According to HISS, Ta-site W (W$_\text{Ta}$) (site 3 of 3) in Ta$_5$CN$_4$ (P-6m2, No. 187) (5% W) has a D(E) averaged from about 0.4 eV below to about 0.4 eV above E$_F$ of 0.164 states/eV per atom.
According to PBEsol, RaNaAgSiS$_4$ (C2, No. 5) has a calculated E$_g$ of 1.89 eV.